Simulation summary

Formula, Symmetry, Case, Theory, Remark, Result
PrNi2Ge2, I4/mmm, "La substituting for Pr, 1 in 5", SOGGA, doubtful: it includes the strain energy of another functional's geometry, substitution energy E_sub -0.14 eV
TiPdP, Pnma, -, HSE06, doubtful: it includes the strain energy of another functional's geometry, formation enthalpy -1.07 eV per atom